amorphous HfO2 surface with an OH density of 6.7 nm⁻², reaction O-H* + Y(MeCp)3 → O-Y(MeCp)2* + MeCpH (Y(MeCp)3 = tris(methylcyclopentadienyl)yttrium) at a full inhibitor layer of aniline (bound by aniline + OH* → C6H6N* + H2O; 4.2 per nm²), less one molecule per cell,, supercell area 1.19 nm², p_gas = 10 Pa by transition-state theory on rev-vdW-DF2//r2SCAN+rVV10 (remark: not checked against measurements; a surface atom is drawn up, over an unknown barrier; an unconfirmed saddle; one patch of a glass that a learned potential made; with estimated vibrations) -> log10 of the rate constant from the adsorbed state in s⁻¹ at 250 °C -10.9
bare Rh(111), reaction Hf(NMe2)4 → Hf(NMe2)3* + NMe2* (Hf(NMe2)4 = tetrakis(dimethylamido)hafnium) at a full inhibitor layer of butanethiol (bound by BuSH → C4H9S* + ½ H2; 7.0 per nm²), 0.99 nm² cell, gas at 10 Pa by transition-state theory on rev-vdW-DF2//r2SCAN+rVV10 (remark: not checked against measurements; a structure isn't fully relaxed; a surface atom is drawn up, over an unknown barrier; from a constrained structure, not a true saddle; its electronic state is in doubt; r2SCAN+rVV10's magnetism here may be an artefact; the top may be a constrained point on the way into the layer; with estimated vibrations) -> log10 of the rate constant from the adsorbed state in s⁻¹ at 250 °C -41.0
methylated amorphous SiO2 as a model for SiOCH, with 2.8 Si–CH3 nm⁻² and 1.4 OH nm⁻², reaction O-H* + AlHMe2 → O-AlHMe* + CH4 (AlHMe2 = hydridodimethylaluminium) at a full inhibitor layer of (dimethylamino)trimethylsilane (bound by SiMe3(NMe2) + H* → SiC3H9* + C2H7N; 0.7 per nm²), supercell area 1.45 nm², p_gas = 10 Pa by transition-state theory on rev-vdW-DF2//r2SCAN+rVV10 (remark: not checked against measurements; one patch of a glass that a learned potential made; the slab may have a lower form; with estimated vibrations) -> log10 of the rate constant from the adsorbed state in s⁻¹ at 250 °C -0.4
native copper oxide modeled as Cu2O(100) with 5.6 bridging OH nm⁻², reaction O-H* + Ru(EtCp)(dmpd) → O-Ru(dmpd)* + EtCpH (Ru(EtCp)(dmpd) = (2,4-dimethylpentadienyl)(ethylcyclopentadienyl)ruthenium), supercell area 1.43 nm², p_gas = 10 Pa by transition-state theory on r2SCAN+rVV10 (remark: this method missed its lab check on sticking probabilities; a higher saddle may lie on the way; crowded by its periodic images) -> log10 of the rate constant from the adsorbed state in s⁻¹ at 250 °C -4.0
a-Si3N4 surface at coverages of 4.3 nm⁻² for F and 4.3 nm⁻² for NH, reaction N-H* + Mo(PhEt)2 → N-Mo(PhEt)(PhEt·H)* (Mo(PhEt)2 = bis(ethylbenzene)molybdenum), supercell area 1.16 nm², p_gas = 10 Pa by transition-state theory on rev-vdW-DF2//r2SCAN+rVV10 (remark: this method missed its lab check on sticking probabilities; a lower path may exist; crowded by its periodic images; its edge-sharing tetrahedra may be unusually reactive; one patch of a glass that a learned potential made; the slab has a lower form; with estimated vibrations) -> log10 of the rate constant from the adsorbed state in s⁻¹ at 250 °C -8.2
Cu(111) (clean surface), reaction Hf(OiPr)4 → Hf(OiPr)3* + OiPr* (Hf(OiPr)4 = tetraisopropoxohafnium) at a full inhibitor layer of acetic acid (bound by AcOH → C2H3O2* + ½ H2; 6.7 per nm²), less one molecule per cell,, supercell area 1.48 nm², p_gas = 10 Pa by transition-state theory on optB88-vdW//r2SCAN+rVV10 (remark: not checked against measurements; the inhibitors move aside, over an unknown barrier; with estimated vibrations) -> log10 of the rate constant from the adsorbed state in s⁻¹ at 250 °C 0.4
Mo(110) (clean surface), reaction MoO2Cl2 → MoO2Cl* + Cl* at a full inhibitor layer of iodoethane (bound by EtI → C2H5* + I*; 2.6 per nm²), supercell area 1.54 nm², p_gas = 10 Pa by transition-state theory on optB88-vdW//r2SCAN+rVV10 (remark: not checked against measurements; a higher saddle may lie on the way; from a constrained structure, not a true saddle; the inhibitors move aside, over an unknown barrier; with estimated vibrations) -> log10 of the rate constant from the adsorbed state in s⁻¹ at 400 °C 12.1, log10 of the rate constant of the reverse reaction in s⁻¹ at 400 °C 8.2, log10 of the reactive sticking coefficient at 400 °C 0.0
amorphous Al2O3 with 7.2 OH per nm², reaction MoCl5 → MoCl4* + Cl* at a full inhibitor layer of 1,2-ethanedithiol (bound by ethanedithiol + OH* → C2H5S2* + H2O; 2.7 per nm²), 1.11 nm² cell, gas at 10 Pa by transition-state theory on optB88-vdW//r2SCAN+rVV10 (remark: not checked against measurements; from a constrained structure, not a true saddle; one patch of a glass that a learned potential made; the slab has a lower form; with estimated vibrations) -> log10 of the rate constant from the adsorbed state in s⁻¹ at 400 °C 2.7